Computed values

r2SCAN+rVV10 predicts that a neutral Sb atom on N's site in clean AlN(10-10) (1.23 nm² cell) (remark: includes a rearrangement of the surface) has a q_Bader(Sb), first atomic layer of -1.90 e, a Bader charge of Sb in the third atomic layer of -2.18 e and a net atomic charge of Sb from Bader analysis, fourth atomic layer of -2.16 e.